DFT results

formula  symmetry  system  functional  remark  result
WN₂  Fd-3m  interstitial hydrogen (Hᵢ)  HSE06  -  (+/0) thermodynamic transition level above the valence band edge 1.38 eV; donor ionization energy (+/0) 0.00 eV
ordered Hf₀.₅Zr₀.₅O₂  P-4m2  hafnium-site vacancy (V_{Hf})  r2SCAN with HSE06 band edges  -  unpaired-spin count for q = +4 0.00; unpaired-spin count for q = +3 1; unpaired-spin count for q = +2 0.00; unpaired-spin count for q = +1 1; unpaired-spin count for q = -4 0.00
CoMnB₃ (001)  Cmcm  top layer CoMnB3, then CoMnB3  r2SCAN  -  surface energy 2.8 J m⁻²
ordered Sn₀.₂₅Ge₀.₇₅Te (110)  Pmn2₁  top layer Te, then Ge, from the bulk band edges  HSE06  -  E_vac − E_VBM 4.5 eV
ordered Sr₀.₇₅Ca₀.₂₅O  Cmmm  lithium on the strontium site (Li_{Sr}), at (0, 0, 0), Wyckoff 2a  r2SCAN with HSE06 band edges  further charges may be stable  FWHM at 300 K of the luminescence from electron capture by a centre of charge 0 0.55 eV
SrIr2O6  P-31m  (0001) surface, ending in half a plane of Sr over 3 O, from the bulk band edges  r2SCAN  -  electron affinity χ 2.7 eV
In₃AsSe₃  Cm  antimony on the selenium site (Sb_{Se}), 2a site (0.68, 0, 0.53), most favorable growth conditions for the defect  r2SCAN+rVV10 with HSE06 band edges  further charges may be stable  energy of defect formation with the Fermi level at the gap centre 0.89 eV
Be₂GeSiP₄  I-4  carbon on the phosphorus site (C_{P})  r2SCAN with HSE06 band edges  -  acceptor ionization energy (0/-) 0.06 eV; (0/-) thermodynamic transition level below the conduction band edge 1.52 eV
AlFeRu₂ (110)  Fm-3m  top layer AlFeRu2, then AlFeRu2  r2SCAN  -  sphere-integrated magnetisation of the outermost iron atoms 3.24 Bohr magnetons
Pd₅La (10-11)  P6/mmm  top layer half a plane of Pd, then Pd and LaPd₂  r2SCAN  -  azimuthally averaged tensile surface stress 1.3 N/m
Ga₂GeSe (110)  I-42d  top layer Ga, then GeSe  r2SCAN  -  surface energy 0.6 J m⁻²
MgCrO4  Cmcm  Mg vacancy  r2SCAN with HSE06 band edges  -  ZPL energy for electron capture by the -1 charge state 2.21 eV; Franck-Condon shift d_FC for capture of an electron by a center of charge -1 0.58 eV; mean phonon energy E_ph for capture of an electron by the -1 charge state 76 meV; lower bound to the Huang-Rhys S factor for electron capture at a centre in charge state -1 7.6; classical activation energy for non-radiative electron capture by a centre of charge -1 1.16 eV; PL peak position for radiative electron capture by the -1 charge state 1.63 eV
baryte (BaSO₄)  -  (101) facet, top layer Ba, then 2 O, from the bulk band edges  r2SCAN  -  E_vac − E_VBM 5.8 eV
Ga₂Ru₃Hf (0001)  P-3m1  top layer half a plane of Ru, then Ga  r2SCAN  -  azimuthally averaged tensile surface stress 2.3 N/m
AsTeSe₄ (201)  C2/m  top layer half a plane of Te, then Se  r2SCAN+rVV10  -  azimuthally averaged tensile surface stress -1.5 N/m
SrₓCa₁₋ₓV₃O₇ (x = 0.25)  Pnma  random substitutional alloy  r2SCAN+U  -  average strontium–oxygen nearest-neighbour (NN) separation 2.52 angstrom; average calcium–oxygen nearest-neighbour (NN) separation 2.42 angstrom